Computed values

At the rev-vdW-DF2 level, the band of the antisymmetric Si-O stretch of O bonded to two Si (the higher in wavenumber of 2 such; one mode per cell) at the reacting site after the step O-H* + O-SiCl3* → (O)2SiCl2* + HCl (earlier: SiCl4 binds at O-H and loses Cl as HCl) on a-SiO₂ (4.1 OH/nm²) (supercell cross-section 1.5 nm²) (remark: not checked against measurements; one small patch, and a learned potential made the glass; the product may have lower forms) shows an out-of-plane IR intensity per cell of 270 km/mol.